Relaxed structures from a DFT study of an O vacancy holding one H in amorphous Sn-Zn oxide (Sn:Zn = 1:1)

They can include metastable forms and reference structures, such as a clean host or a free molecule. Learned potentials proposed many of the starting structures, and made any amorphous part.

A periodic cell (HO92Sn31Zn31, charge +1), relaxed in HSE06:
155
Lattice="12.501 0 0 0 12.501 0 0 0 12.501" pbc="T T T"
O 1.26 11.662 0.129
Zn 2.678 0.506 0.242
Zn 5.082 3.143 0.247
O 10.281 3.857 0.317
Zn 10.593 9.43 0.346
Zn 1.201 9.66 0.335
O 5.715 1.141 0.443
O 8.24 5.598 0.722
O 1.25 7.073 0.682
Zn 4.612 10.634 0.694
O 11.147 0.491 0.796
Sn 11.839 2.577 0.83
O 3.344 2.291 0.871
Zn 2.297 3.951 0.899
Sn 7.264 0.014 1.127
Sn 8.521 3.584 1.183
O 0.409 4.199 1.227
O 4.576 7.138 1.324
O 8.596 1.574 1.361
O 2.777 9.368 1.469
O 11.99 9.999 1.539
O 10.788 6.697 1.618
O 6.344 10.737 1.61
O 0.871 1.462 1.835
Sn 0.224 12.017 1.762
O 3.754 12.134 1.77
O 7.815 8.28 1.934
Zn 6.353 7.097 1.958
O 8.837 11.515 1.972
Sn 0.12 5.995 2.054
Sn 2.823 7.455 2.163
O 5.241 3.254 2.296
Sn 4.594 1.315 2.407
O 2.443 5.43 2.413
Sn 9.975 0.644 2.553
O 11.025 2.392 2.709
Zn 9.337 7.391 2.861
Zn 3.074 10.657 2.901
O 6.478 0.669 2.963
Sn 7.67 9.994 2.958
O 8.239 3.912 3.117
O 0.926 7.504 3.201
O 1.441 11.534 3.317
Zn 11.299 9.763 3.378
O 11.413 11.907 3.418
Zn 0.489 2.267 3.547
O 11.72 5.13 3.598
O 6.357 6.056 3.586
Sn 6.235 4.136 3.72
O 9.495 9.257 3.746
Zn 9.801 4.592 4.108
O 3.311 8.094 4.063
Zn 2.939 4.83 4.194
O 3.966 1.198 4.314
O 9.32 1.036 4.398
O 4.303 10.706 4.354
O 6.668 8.796 4.527
O 1.482 3.511 4.622
O 9.105 6.435 4.587
O 7.723 11.244 4.596
Sn 7.368 0.718 4.807
O 6.544 2.589 4.916
O 4.606 4.401 5.003
O 0.074 9.579 4.987
Sn 0.457 11.675 5.016
Sn 1.36 7.843 5.141
O 0.291 1.2 5.215
Zn 7.185 6.832 5.189
Sn 0.164 4.901 5.317
Sn 4.751 8.972 5.295
Zn 10.823 1.046 5.629
Zn 8.461 9.683 5.57
O 10.799 3.923 5.678
O 2.005 5.933 5.678
Sn 3.971 12.185 5.704
Zn 4.479 2.559 5.828
O 12.179 6.834 5.877
Zn 10.272 6.932 6.033
O 5.921 0.218 6.242
O 2.102 11.415 6.166
O 5.263 7.388 6.411
O 2.645 8.636 6.481
O 11.581 11.753 6.472
Zn 1.423 2.207 6.573
O 9.837 8.725 6.645
O 8.102 1.575 6.663
Zn 7.202 3.289 6.662
O 7.348 5.241 6.676
O 3.243 1.304 6.814
H 9.058 1.568 6.824
Zn 5.145 5.292 6.84
Zn 11.421 9.807 6.761
O 4.706 10.516 6.894
O 0.476 4.026 7.114
O 7.596 9.952 7.3
O 5.384 3.366 7.369
O 10.714 1.68 7.487
Sn 11.016 3.651 7.66
Sn 2.197 10.125 7.748
Sn 6.479 11.458 7.727
Zn 1.869 5.468 7.769
O 10.114 5.536 7.861
Zn 4.153 7.703 7.986
O 0.339 9.585 8.097
Zn 11.987 0.277 8.262
O 3.861 5.855 8.347
Sn 8.192 5.592 8.543
O 7.752 7.448 8.485
Sn 8.965 8.965 8.53
O 0.984 1.649 8.607
Zn 2.916 1.061 8.804
O 10.099 10.654 8.77
O 7.949 12.434 8.767
O 2.441 3.805 8.984
O 3.375 9.06 9.034
O 2.7 11.582 9.013
Sn 8.667 1.904 9.25
Zn 5.52 3.032 9.206
O 0.868 6.385 9.215
Zn 11.381 6.312 9.306
O 10.689 8.175 9.36
O 11.595 3.927 9.518
O 6.632 4.769 9.452
O 5.514 11.586 9.451
Sn 11.743 9.88 9.849
O 12.415 11.763 9.811
O 4.248 1.773 10.028
Sn 0.829 3.161 10.043
O 6.866 1.98 10.158
Sn 3.403 5.056 10.209
O 7.963 9.719 10.166
Sn 3.961 10.564 10.201
Sn 8.909 11.477 10.352
O 9.808 0.776 10.482
O 8.843 5.592 10.596
Sn 5.668 0.591 10.92
O 3.053 6.868 10.964
O 0.546 8.906 11.145
Sn 1.039 6.908 11.159
Zn 11.621 0.217 11.283
O 11.694 6.136 11.316
O 1.836 4.448 11.414
O 4.876 4.581 11.421
Sn 6.958 5.22 11.396
O 10.528 10.713 11.411
O 0.124 2.018 11.54
Zn 7.762 8.391 11.515
O 6.407 7.087 11.627
O 4.041 12.016 11.595
O 4.648 9.471 11.655
O 7.375 12.062 11.657
Zn 4.562 7.592 11.938
O 9.518 8.066 12.163
Sn 9.986 6.126 12.3
O 7.016 3.511 12.413
